When Ba2ZrTiO6 in Fm-3m (at 5 GPa) is calculated with PET-OMAD-S (machine-learned potential), the volume is 13.1 A^3/atom.